Calculated properties

| formula | system | method | remark | initial-state oxygen 1s core-electron binding energy minus its mean value in the film without defects [eV] | initial-state O 1s core-level binding energy shift relative to the same atom in the defect-free structure [eV] |
|---|---|---|---|---|---|
| a-GaZnO (Ga:Zn = 2:1) | O atom (bonded to 2 Ga and 1 Zn; 2.65 Å from the defect) at interstitial H (charge +1; as a hydroxyl; nearest metals Ga at 2.3 Å, Ga at 2.6 Å, Ga at 2.7 Å, Ga at 3.1 Å and Ga at 3.3 Å) | r2SCAN | not checked against measurements; a learned potential made the glass; includes a lasting rearrangement of the glass; without the cell's charged background, about 0.2 eV higher per unit of positive charge; with the core hole its sign may differ | -0.83 | -0.19 |
| amorphous Ga-Zn oxide (Ga:Zn = 1:2) | O atom (bonded to 3 Zn; 3.69 Å from the defect) at interstitial H (charge -1; as a hydroxyl; nearest metals Zn at 2.5 Å, Ga at 2.5 Å, Zn at 2.6 Å, Zn at 2.7 Å and Zn at 3.0 Å) | r2SCAN | not checked against measurements; a learned potential made the glass; metals trap two of the electrons, and in HSE06 such forms are almost never as stable as charge +1; includes a lasting rearrangement of the glass; without the cell's charged background, about 0.2 eV higher per unit of positive charge; with the core hole its sign may differ | -0.36 | 0.12 |
| amorphous 10:1:1 indium-gallium-zinc oxide | O atom (bonded to 4 In; 3.18 Å from the defect) at an O vacancy with one H 2.1 Å away (charge -1; as H on metal; the missing O was bonded to 3 In and 1 Zn; the metals nearest to the vacant site are In at 1.6 Å, In at 1.8 Å, Zn at 2.4 Å, In at 2.8 Å and In at 3.5 Å) | r2SCAN | not checked against measurements; a learned potential made the glass; it may ionize in a larger cell; metals trap two of the electrons, and in HSE06 such forms are almost never as stable as charge +1; without the cell's charged background, about 0.2 eV higher per unit of positive charge; with the core hole its sign may differ | 0.12 | 0.07 |
| a-InZnO (In:Zn = 1:5) | O atom (bonded to 1 In and 2 Zn; 3.75 Å from the defect) at an O vacancy (charge 0; the missing O was bonded to 4 Zn; nearest metals Zn at 1.7 Å, Zn at 1.7 Å, Zn at 1.8 Å, Zn at 2.4 Å and Zn at 3.2 Å) | r2SCAN | not checked against measurements; a learned potential made the glass; with the core hole its sign may differ | -0.33 | -0.04 |
| a-InGaO (In:Ga = 3:1) | O atom (bonded to 2 In and 1 Ga; 3.99 Å from the defect) at interstitial H (charge +1; as a hydroxyl; nearest metals In at 2.4 Å, In at 2.4 Å, In at 2.8 Å, In at 2.9 Å and In at 2.9 Å) | r2SCAN | not checked against measurements; a learned potential made the glass; without the cell's charged background, about 0.2 eV higher per unit of positive charge; with the core hole its sign may differ | -0.30 | 0.34 |
| amorphous In-Zn oxide (In:Zn = 1:2) | O atom (bonded to 1 In and 3 Zn; 3.32 Å from the defect) at interstitial H (charge +1; as a hydroxyl; nearest metals Zn at 2.3 Å, In at 2.5 Å, In at 2.6 Å, In at 2.8 Å and In at 2.9 Å) | r2SCAN | not checked against measurements; a learned potential made the glass; without the cell's charged background, about 0.2 eV higher per unit of positive charge; with the core hole its sign may differ | 0.28 | 0.11 |
| amorphous 4:1:1 indium-gallium-zinc oxide | O atom (bonded to 3 In and 1 Zn; 2.87 Å from the defect) at an O vacancy holding one H (charge -1; as H on metal; the missing O was bonded to 2 In, 1 Ga and 1 Zn; nearest metals Zn at 2.0 Å, In at 2.2 Å, In at 2.3 Å, Ga at 2.5 Å and Ga at 3.3 Å) | r2SCAN | not checked against measurements; a learned potential made the glass; it may ionize in a larger cell; metals trap two of the electrons, and in HSE06 such forms are almost never as stable as charge +1; without the cell's charged background, about 0.2 eV higher per unit of positive charge; with the core hole its sign may differ | -0.26 | -0.09 |
| amorphous 5:1:6 indium-gallium-zinc oxide | O atom (bonded to 4 Zn; 3.33 Å from the defect) at an O vacancy (charge +2; the missing O was bonded to 1 In and 3 Zn; nearest metals Zn at 2.2 Å, In at 2.3 Å, Zn at 2.3 Å, Zn at 2.9 Å and Zn at 3.7 Å) | r2SCAN | not checked against measurements; a learned potential made the glass; includes a lasting rearrangement of the glass; without the cell's charged background, about 0.2 eV higher per unit of positive charge; with the core hole its sign may differ | 0.63 | 0.54 |
| amorphous 1:3:2 indium-gallium-zinc oxide | O atom (bonded to 2 In, 1 Ga and 1 Zn; to 2 In and 1 Ga without the defect; 3.67 Å from the defect) at an O vacancy (charge 0; the missing O was bonded to 1 In, 1 Ga and 2 Zn; nearest metals In at 1.5 Å, Zn at 1.8 Å, Ga at 2.0 Å, Zn at 2.5 Å and Ga at 3.6 Å) | r2SCAN | not checked against measurements; a learned potential made the glass; with the core hole its sign may differ | -0.35 | -0.21 |
| amorphous 1:1:4 indium-gallium-zinc oxide | O atom (bonded to 3 In and 1 Zn; 3.11 Å from the defect) at an O vacancy with one H 4.2 Å away (charge -1; as H on metal; the missing O was bonded to 4 Zn; the metals nearest to the vacant site are Zn at 1.5 Å, Zn at 1.7 Å, In at 2.1 Å, Zn at 2.7 Å and Zn at 3.3 Å) | r2SCAN | not checked against measurements; a learned potential made the glass; it may ionize in a larger cell; metals trap two of the electrons, and in HSE06 such forms are almost never as stable as charge +1; without the cell's charged background, about 0.2 eV higher per unit of positive charge; with the core hole its sign may differ | -0.19 | -0.07 |
| amorphous In-Ga-Zn oxide (In:Ga:Zn = 2:3:1) | O atom (bonded to 2 In and 2 Zn; 2.51 Å from the defect) at an O vacancy holding one H (charge +1; as H on metal; the missing O was bonded to 2 Ga and 1 Zn; nearest metals Ga at 1.7 Å, Ga at 1.7 Å, Zn at 2.6 Å, Ga at 3.5 Å and Zn at 3.5 Å) | r2SCAN | not checked against measurements; a learned potential made the glass; includes a lasting rearrangement of the glass; without the cell's charged background, about 0.2 eV higher per unit of positive charge; with the core hole its sign may differ | -0.40 | -0.12 |
| a-InGaO (In:Ga = 1:1) | O atom (neighbours In at 2.22 Å (which has 5 O), In at 2.24 Å (5 O), Ga at 2.24 Å (5 O), In at 2.30 Å (5 O); 2.42 Å from the defect) at an O vacancy (charge +2; the missing O was bonded to 2 In and 1 Ga; nearest metals In at 1.9 Å, In at 2.3 Å, Ga at 2.6 Å, Ga at 3.1 Å and In at 3.2 Å) | r2SCAN | not checked against measurements; a learned potential made the glass; without the cell's charged background, about 0.2 eV higher per unit of positive charge; with the core hole its sign may differ | 0.51 | 0.47 |